Simulation summary

Within DFT (PBEsol), BaCdSnH2 [P3m1] is found to have a density of states within about 0.4 eV of the Fermi level of 0.052 states/eV per atom.
An Ag_Ru center in B2 AlRu (substitution level 1/16) was studied in DFT (PBE) (remark: doubtful), where its density of states within about 0.4 eV of the Fermi level equals 0.648 states/eV per atom.
Within DFT-LDA, RuCo2NiSi8 [P4/mmm] is found to have a density of states within about 0.4 eV of the Fermi level of 0.371 states/eV per atom.
TaSn3Se8 [C2/m] was studied in optB86b-vdW (remark: doubtful), where its density of states within about 0.4 eV of the Fermi level equals 0.305 states/eV per atom.